## initially clean Si(100)-p(2×2) with buckled dimers after adsorption of 6.8 Cl atoms per nm², in-plane supercell area: 1.18 nm2
HSE06//r²SCAN+rVV10 results
remark: r2SCAN+rVV10 missed its lab check on level shifts
energy of the slab's highest occupied electronic state, with the vacuum level at zero: -6.52 eV
LUMO energy of the slab with respect to the vacuum level: -4.80 eV

## hydroxylated monoclinic HfO2(-111), with 2.3 terminal OH, 2.3 bridging OH and 2.3 H2O per nm², reaction O-H* + SiMe3(NMe2) → O-SiMe3* + HNMe2 (first ligand exchange), computational cell spanning 1.31 nm^2
r²SCAN+rVV10 results
E$_{HOMO}$ − E$_{vac}$ of the slab before the reaction step: -6.56 eV
slab LUMO energy relative to vacuum before the reaction step: -1.74 eV
change in the supercell dipole moment along the outward surface normal from the pre-reaction surface to the TS: 0.54 e Å

## SiO$_{2}$ (amorphous, free surface OH: 1.4 nm⁻²), etch step (*O)3SiF + HCl(g) → (*O)2SiClF + *OH (HCl breaking the Si-O back bond), at the silicon atom that originally has one 1.58 Å Si-F bond and 1.62, 1.64 and 1.66 Å Si-O bonds, losing the 1.66 Å bond, 1.45 nm² per cell
r²SCAN+rVV10 results
remark: one patch of a glass that a learned potential made; one site of one small amorphous model; the surface is metastable, as it has a lower form
E$_{HOMO}$ − E$_{vac}$ of the slab before reaction: -8.06 eV
lowest unoccupied level of the slab relative to the vacuum level before reaction: -2.29 eV
Δμ$_{z}$ per cell (TS − initial surface, z pointing out of the surface): -0.02 e Å

## amorphous Si3N4 with 4.3 NH2 and 4.3 NH per nm², inhibitor layer of HCOOH (bound by HCOOH + NH2* → CHO2* + NH3), 1.16 nm² cell, 0.9 molecules per nm²
r²SCAN+rVV10 results
remark: one patch of a glass that a learned potential made; the slab has a lower form
top of the occupied states of the slab on the absolute (vacuum) energy scale: -4.72 eV
lowest unoccupied level of the slab relative to vacuum: -0.93 eV

## initially clean Ge(100)-p(2×2) with buckled dimers after adsorption of 3.1 Cl atoms per nm², in-plane supercell area: 1.28 nm2
r²SCAN+rVV10 results
remark: this method missed its lab check on level shifts
energy of the slab's highest occupied electronic state, with the vacuum level at zero: -5.89 eV
LUMO energy of the slab with respect to the vacuum level: -5.15 eV

## clean AlN(10$\bar{1}$0) surface, etch step COF2(g) → COF (on 1 Al and 1 N) + F (on 1 Al) (COF2 breaking its C-F bond), lateral cell size: 0.93 nm²
r²SCAN+rVV10 results
E$_{HOMO}$ − E$_{vac}$ of the slab before reaction: -5.85 eV
lowest unoccupied level of the slab relative to the vacuum level before reaction: -2.73 eV
μ$_{⊥}$(products adsorbed) − μ$_{⊥}$(initial surface) per cell, positive toward the vacuum: -0.41 e Å

## otherwise H-terminated Si(110), reaction SiH2CH3* + H* → SiH2* + CH4(g) (elimination from an adsorbed fragment; the group's CH3 leaves with the other site's H) at two bonded surface atoms (Ge-SiH2CH3 and Ge-H), computational cell spanning 1.25 nm^2
r²SCAN+rVV10 results
remark: its k-points omit Γ, so the gap may be too wide; the path's product lies well above the lowest
slab HOMO energy vs. vacuum after reaction (any gas-phase product removed): -4.91 eV
slab ε$_{LUMO}$ referenced to the vacuum level (after the step, any evolved gas removed): -3.97 eV

## amorphous Ta$_{2}$O$_{5}$ with 4.7 OH/nm², inhibitor layer of bis(dimethylamino)dimethylsilane (bound by SiMe2(NMe2)2 + H* → SiC4H12N* + C2H7N), supercell area 1.27 nm², surface density 0.8 molecules per nm²
r²SCAN+rVV10 results
remark: one patch of a glass that a learned potential made; the slab has a lower form
top of the occupied states of the slab on the absolute (vacuum) energy scale: -5.64 eV
lowest unoccupied level of the slab relative to vacuum: -2.58 eV